Simulation summary

Formula & System & Functional & Remark & Core-level Sn 3d5/2 binding-energy shift (relative to Sn bonded to 4 N in gaseous Sn(NMe2)4) [eV] \\
\hline
bare AlN(10-10) surface & Sn atom (in C4H12N2Sn; bonded to 2 N, and to N of the surface) of reacted Sn(NMe2)4 (split into C4H12N2Sn (on Al and N), C2H6N (on Al and N) and C2H6N (on Al)), surface coverage 0.59 nm⁻² & HSE06 ΔSCF on r2SCAN+rVV10 geometries & not checked against measurements; other products may be lower & -1.35 \\